Simulation summary

amorphous HfAl2O5, one triplet O2 molecule, at one cell's lowest site, centred 0.89 Å from the nearest atom of the undisturbed glass, closest contact O to Hf 2.43 Å by r2SCAN on r2SCAN+rVV10 geometries (remark: not checked against measurements; a learned potential made the glass; bonds of the glass change; the search can miss sites where the gas takes an electron or reacts) => E_sol (vs. free gas, < 0 if bound) 0.99 eV
interstitial Zn in amorphous Si2N2O, net charge +2, Fermi energy at midgap, cell average over ground-state sites by DFT (r2SCAN) (remark: not checked against measurements; a learned potential made the glass; the guest binds to a flaw of the glass in some cells) => incorporation energy with respect to bulk Zn 2.37 eV, solution energy relative to a free zinc atom 0.90 eV
a-SnO2, one Ar atom, guest in the most stable position of one cell, its centre 2.3 Å from the nearest atom of the empty glass, nearest guest–host pair Ar–O at 2.60 Å by r2SCAN+rVV10 (remark: not checked against measurements; a learned potential made the glass) => E_sol (vs. free gas, < 0 if bound) 1.02 eV, ZPE correction to E_sol 0.03 eV
an extra Mo atom in amorphous Ga2O3, charge +3, Fermi level at mid-gap, mean over cells' lowest sites by DFT (r2SCAN) (remark: not checked against measurements; a learned potential made the glass; charge or spin leaves the guest in some cells) => incorporation energy with respect to bulk Mo -2.58 eV
interstitial Ru in amorphous Sc2O3, net charge 0, mean of per-cell minimum-energy sites by PBEsol on r2SCAN geometries (remark: not checked against measurements; a learned potential made the glass) => incorporation energy with respect to bulk Ru 3.23 eV, solution energy relative to a free ruthenium atom -4.54 eV
Ti2N (P42/mnm), Ga on N's site, rich limits set by the pure elements or spontaneous vacancies, ignoring other compounds by optB86b-vdW on r2SCAN geometries (remark: not checked against measurements) => Ga impurity formation energy in the Ti-rich limit, referenced to bulk Ga 2.54 eV, Ga impurity formation energy in the N-rich limit, referenced to bulk Ga 6.89 eV
interstitial Ni in amorphous SrTiO3, net charge 0, mean of per-cell minimum-energy sites by HSE06 on r2SCAN geometries (remark: not checked against measurements; a learned potential made the glass) => solution energy relative to a free nickel atom -1.82 eV
RuSi (Pm-3m), Co on Si's site, rich limits set by the pure elements or spontaneous vacancies, ignoring other compounds by DFT (r2SCAN) (remark: not checked against measurements; a structure wasn't relaxed in its final electronic state; may not be converged with the cell's size) => Co impurity formation energy in the Ru-rich limit, referenced to bulk Co 0.58 eV, Co impurity formation energy in the Si-rich limit, referenced to bulk Co 0.85 eV
Ta2N (P-31m), interstitial B, most stable site, B taken from α-rhombohedral B by PBEsol on rescaled r2SCAN geometries (remark: not checked against measurements; the lowest interstitial has a host atom off its site, which may take a high barrier to reach; in the undisturbed crystal it would dissolve less, bind to vacancies more strongly and perhaps move faster) => solution energy without ZPE correction 0.20 eV
Ti2CN (I41/amd), V_Ti–F complex, F in V_Ti (5 Ti, 1 C nearby), displaced host C, solution energy with vacancy formation, μ_F from F2(g), μ_Ti = elemental Ti by r2SCAN+rVV10 on rescaled r2SCAN geometries (remark: not checked against measurements) => solution energy without ZPE correction 2.82 eV, dissolution energy with r2SCAN zero-point correction 2.84 eV
TiN (Fm-3m), Cr_i by DFT (r2SCAN) (remark: not checked against measurements) => heat of solution of Cr from bulk chromium 7.95 eV
HfC (Fm-3m), Fe_Hf by optB86b-vdW on r2SCAN geometries (remark: not checked against measurements) => Fe impurity formation energy, referenced to bulk Fe and bulk Hf 4.89 eV
Mo (Im-3m), Ca_Mo by PBEsol on r2SCAN geometries (remark: not checked against measurements) => heat of solution of Ca from bulk calcium 2.55 eV
interstitial Rh in amorphous SrTiO3, net charge +2, Fermi energy at midgap, cell average over ground-state sites by DD-PBE0 on r2SCAN geometries (remark: not checked against measurements; a learned potential made the glass) => solution energy relative to a free rhodium atom -3.39 eV
NbN (P-6m2), Na_Nb by PBEsol on r2SCAN geometries (remark: not checked against measurements; a structure wasn't relaxed in its final electronic state) => Na impurity formation energy, referenced to bulk Na and bulk Nb 3.84 eV
TaC (Fm-3m), K_Ta, Δμi ≤ 0 and vacancy E_f ≥ 0 as the only bounds on the rich limits, no limits from other compounds by PBEsol on r2SCAN geometries (remark: not checked against measurements) => K impurity formation energy in the Ta-rich limit, referenced to bulk K 5.93 eV, K impurity formation energy in the C-rich limit, referenced to bulk K 5.50 eV
ZrB2 (P6/mmm), Fe_Zr by RPBE on r2SCAN geometries (remark: not checked against measurements; may not be converged with the cell's size) => Fe impurity formation energy, referenced to bulk Fe and bulk Zr 3.80 eV
isolated Y atom dissolved in a-SiOC (9% C, no H), net charge +3, Fermi energy at midgap, cell average over ground-state sites by HSE06 on r2SCAN geometries (remark: not checked against measurements; the glass is a bond-switching model) => solution energy relative to a free yttrium atom -4.35 eV
Al2Pt (Fm-3m), Be_Al, Δμi ≤ 0 and vacancy E_f ≥ 0 as the only bounds on the rich limits, no limits from other compounds by PBEsol on r2SCAN geometries (remark: not checked against measurements) => Be impurity formation energy in the Pt-rich limit, referenced to bulk Be -0.07 eV, Be impurity formation energy in the Al-rich limit, referenced to bulk Be 1.22 eV
an extra Bi atom in amorphous La2O3, charge +2, Fermi level at mid-gap, mean over cells' lowest sites by DD-PBE0 on r2SCAN geometries (remark: not checked against measurements; a learned potential made the glass; an electronic state is unsure; the glass settled further in some cells; this method may prefer other sites) => solution energy relative to a free bismuth atom -1.93 eV
Ti5Si3 (P63/mcm), Br trapped at a vacancy of Ti, the lowest of the inequivalent Ti sites, Br next to 5 Ti and 3 Si, including the vacancy's formation, Br taken from HBr with release of H2, removed Ti referred to the pure element by PBEsol on rescaled r2SCAN geometries (remark: not checked against measurements) => solution energy without ZPE correction 2.56 eV, dissolution energy with r2SCAN zero-point correction 2.57 eV
Al (Fm-3m), Mo on Al's site by RPBE on r2SCAN geometries (remark: not checked against measurements) => heat of solution of Mo from bulk molybdenum -0.69 eV
AlTiN2 (I41/amd), I_i, minimum-energy configuration, I uptake from I2 gas by PBEsol on rescaled r2SCAN geometries (remark: not checked against measurements; the small cell strains the interstitial, raising its energy) => solution energy without ZPE correction 13.48 eV, dissolution energy with r2SCAN zero-point correction 13.52 eV
interstitial metal atom, Pb, in a-SiN:H with hydrogen concentration of 20 at.%, net charge +4, Fermi energy at midgap, cell average over ground-state sites by r2SCAN+rVV10 on r2SCAN geometries (remark: not checked against measurements; the glass is a bond-switching model; the guest binds to a flaw of the glass in some cells) => incorporation energy with respect to bulk Pb 7.04 eV, solution energy relative to a free lead atom 3.94 eV